[DFT-r2SCAN] N5O3Sc8 (R-3m): visible light transmittance of a 10 nm film = 92 %, width of the energy range where the principal components of Re ε differ in sign = 0.00 eV, average interband contribution to Im(ε) in the 800–2500 nm range = 1.2
[DFT-r2SCAN] AlLaNY2 (P4/mmm): visible light transmittance of a 10 nm film = 26 %, width of the energy range where the principal components of Re ε differ in sign = 0.00 eV, average interband contribution to Im(ε) in the 800–2500 nm range = 14